Computed values

According to RPBE//rev-vdW-DF2, AlH(CH3) adsorbed on (110)-oriented, Al/Rh-terminated RhAl after prior adsorption of 5.9 Cl atoms per nm² (1.01 nm² cell) (remark: the same calculation in rev-vdW-DF2 missed its lab check on clean surfaces; a bond is so stretched that an adsorbate may be little more than its pieces) has an adsorption energy difference from the bare surface (positive if weaker) of 0.15 eV.